Calculated properties

When CuF<sub>3</sub> (space group C2/m) is calculated with hybrid DFT (HSE06), the calculated layer band gap is 3.82 eV.